DFT results

r²SCAN with spin-orbit coupling predicts that As4CdHgSi2 in I-4 has a r2SCAN overall share of valence-band-edge spins along a single axis of 50 %, a r2SCAN spin splitting at the conduction band minimum of 0.000 meV, a coefficient of the k-linear term in the conduction-band-edge spin splitting calculated with r2SCAN of 0.20 eV Å, a Rashba contribution to the spin texture at the conduction band edge (r2SCAN) of 0.00 %, a uniaxial spin fraction at the CB edge (r2SCAN) of 50 % and an overall single-axis fraction of the CBM spin texture (r2SCAN) of 50 %.